Simulation summary

Compound & Space group & Case & Theory & Remark & Result \\
\hline
CsVSe₃(110) & C222₁ & 19.4 Å thick film & HISS & - & E_vac − E_F 4.21 eV \\
Cu4TiTe4 & I-42m & Bi substituting for Te, 1 in 16 & r2SCAN+rVV10 & - & ΔE_sub 1.71 eV \\
WMoSe2Te2 & C2/m & sheet, 2 layers & HSE06+D3 & - & ionization potential (IP) 4.56 eV \\
IrSn₂(311) & Fm3̄m & 9.6 Å thick film & HSEsol & - & E_vac − E_F 4.79 eV \\
La13Zn2 & P-1 & Cd substituting for Zn, 1 in 4 & HSE12 & - & density of states N(E) averaged over approximately E_F ± 0.4 eV 0.970 states/eV per atom \\
Eu₂O₂S(112̄0) & P3̄m1 & 5.8 Å thick film & HISS & doubtful: differences from other cells or methods may come from unequal k-meshes, smearings or other settings & largest atomic spin magnetic moment 5.945 μB \\
SrRh₂Sn₂(101) & I4/mmm & 4.1 Å thick film & PBEsol & doubtful & density of states N(E) averaged over approximately E_F ± 0.2 eV 0.741 states/eV per atom \\
Sc₂IrO₆ & P4₂/mnm & Yb replacing Sc (Yb_Sc), 1 of 8 replaced & HSE06 & doubtful: it includes the strain energy of another functional's geometry & ΔE_sub 2.96 eV \\
NpOS(100) & P4/nmm & 9.4 Å thick film & PBEsol & doubtful & E_vac − E_F 4.84 eV \\
PdSnS(001) & P2₁3 & 12.2 Å thick film & HSE06 & - & computed band gap 0.56 eV \\
ordered InSe₀.₅S₀.₅ & Pmn2₁ & - & r²SCAN & - & computed band gap 1.50 eV \\
Pt₂Co₃Ru₃Al₈ & I4/mmm & - & PBEsol & - & formation energy from the elements -0.75 eV atom⁻¹ \\
SiS₂ (silicon disulfide) & P4₂/nmc & - & MS2 & - & computed band gap 2.07 eV \\
TaV2W3 & P4/mmm & - & r²SCAN & - & unit-cell parameter a 3.123 Å; c 9.376 Å; mass per unit volume 15.15 g/cm^3; mean nearest-neighbour distance 2.686 Å; minimum nearest-neighbour distance 2.665 Å \\
WPO5 & C2/c & S substituting for O (site 1 of 3), 1 in 20 & HSE12 & doubtful: the average over energy may be far from the value at the Fermi level itself, and can even change the other way & density of states N(E) averaged over approximately E_F ± 0.4 eV 0.113 states/eV per atom \\
La₃YIn₄ & P4/mmm & neutral In on the La site (In_La) (8-fold site), 32-atom supercell, elemental reference states & LDA & doubtful: it includes the strain energy of another functional's geometry & defect formation energy 1.20 eV \\